Simulation summary

1. SrCo4Sb12 (space group Im-3): DFT (r2SCAN) nearest neighbours (Co–Sb) 2.57 Å, nearest neighbours (Sr–Sb) 3.44 Å
2. C14H13BClF2N3O (space group P-1): r²SCAN+rVV10 nearest neighbours (C–H) 1.08 Å, nearest neighbours (C–N) 1.32 Å, nearest neighbours (C–O) 1.33 Å, nearest neighbours (C–C) 1.36 Å, nearest neighbours (B–F) 1.38 Å, nearest neighbours (C–Cl) 1.73 Å
3. Cr3B7O13I (space group F-43c): r²SCAN+U nearest neighbours (B–O) 1.44 Å, nearest neighbours (Cr–O) 2.08 Å, nearest neighbours (Cr–I) 3.05 Å
4. VW8Mo4 intermetallic (space group R-3m): DFT (r2SCAN) nearest neighbours (W–Mo) 2.68 Å, nearest neighbours (V–W) 2.70 Å, nearest neighbours (W–W) 2.73 Å
5. CaYNi2In4 (space group Amm2): DFT (r2SCAN) nearest neighbours (Ni–In) 2.65 Å, nearest neighbours (Ca–Ni) 2.92 Å, nearest neighbours (Y–Ni) 2.92 Å
6. AcAuZn intermetallic (space group P6_3/mmc): DFT (r2SCAN) nearest neighbours (Au–Zn) 2.69 Å, nearest neighbours (Ac–Au) 3.37 Å
7. Ta4Pd intermetallic (space group Fmmm): DFT (r2SCAN) nearest neighbours (Ta–Pd) 2.74 Å, nearest neighbours (Ta–Ta) 2.84 Å
8. K4NaH5 (potassium sodium hydride) (space group R-3m): DFT (r2SCAN) nearest neighbours (Na–H) 2.60 Å, nearest neighbours (K–H) 2.79 Å
9. GdY3S6 (gadolinium yttrium sulfide) (space group P2_1/m): DFT (r2SCAN) nearest neighbours (Y–S) 2.66 Å, nearest neighbours (Gd–S) 2.83 Å
10. La3Rh4Al2 intermetallic (space group C2/m): DFT (r2SCAN) nearest neighbours (Rh–Al) 2.51 Å, nearest neighbours (La–Rh) 2.82 Å
11. V3W3Ge2 (vanadium tungsten germanide) (space group R32): DFT (r2SCAN) nearest neighbours (V–W) 2.42 Å, nearest neighbours (V–Ge) 2.66 Å
12. NaAuS4O14 (space group P2_1/c): DFT (r2SCAN) nearest neighbours (S–O) 1.42 Å, nearest neighbours (Au–O) 2.00 Å, nearest neighbours (Na–O) 2.35 Å
13. Zr3Ni2PtZn3 intermetallic (space group P-62m): DFT (r2SCAN) nearest neighbours (Ni–Zn) 2.55 Å, nearest neighbours (Pt–Zn) 2.57 Å, nearest neighbours (Zr–Ni) 2.73 Å
14. silver bismuth selenide (AgBiSe2) (space group R-3m): r²SCAN+rVV10 nearest neighbours (Ag–Se) 2.45 Å, nearest neighbours (Bi–Se) 2.92 Å
15. KLi2CuF8 (space group P-1): DFT (r2SCAN) nearest neighbours (Cu–F) 1.77 Å, nearest neighbours (Li–F) 1.89 Å, nearest neighbours (K–F) 2.74 Å
16. Ba2Sr8Mg intermetallic (space group C2/m): DFT (r2SCAN) nearest neighbours (Sr–Sr) 3.95 Å, nearest neighbours (Sr–Mg) 3.96 Å, nearest neighbours (Ba–Mg) 4.06 Å
17. BaCeAu2Sn2 intermetallic (space group P-3m1): DFT (r2SCAN) nearest neighbours (Au–Sn) 2.79 Å, nearest neighbours (Ce–Au) 3.25 Å, nearest neighbours (Ba–Sn) 3.70 Å
18. NaNd(SeO4)2 (space group I-4m2): DFT (r2SCAN) nearest neighbours (Se–O) 1.64 Å, nearest neighbours (Nd–O) 2.41 Å, nearest neighbours (Na–O) 2.42 Å
19. GaBi (space group Fmmm): r²SCAN+rVV10 nearest neighbours (Ga–Ga) 2.79 Å, nearest neighbours (Bi–Bi) 3.23 Å
20. NbFeCo intermetallic (space group Imma): DFT (r2SCAN) nearest neighbours (Fe–Co) 2.41 Å, nearest neighbours (Nb–Co) 2.78 Å
21. CaAlSi (calcium aluminum silicide) (space group I4_1md): DFT (r2SCAN) nearest neighbours (Al–Si) 2.43 Å, nearest neighbours (Ca–Al) 3.24 Å
22. Ba2Ga3Al4Si (barium gallium aluminum silicide) (space group P-4m2): DFT (r2SCAN) nearest neighbours (Al–Si) 2.63 Å, nearest neighbours (Ga–Al) 2.63 Å, nearest neighbours (Ba–Ga) 3.49 Å
23. SrCuAlS3 (strontium copper aluminum sulfide) (space group P2_1/m): DFT (r2SCAN) nearest neighbours (Cu–S) 2.30 Å, nearest neighbours (Al–S) 2.38 Å, nearest neighbours (Sr–S) 3.00 Å
24. Hf4ZnGa10Al intermetallic (space group P4mm): DFT (r2SCAN) nearest neighbours (Hf–Ga) 2.78 Å, nearest neighbours (Ga–Ga) 2.79 Å, nearest neighbours (Hf–Al) 2.79 Å, nearest neighbours (Hf–Zn) 2.79 Å